Simulation summary

| formula | symmetry | theory | theoretical energy gap [eV] |
|---|---|---|---|
| MoNb2Ni | P4/mmm | r²SCAN | 0.0 |
| Au2Ga2GdSr | P-3m1 | r²SCAN | 0.0 |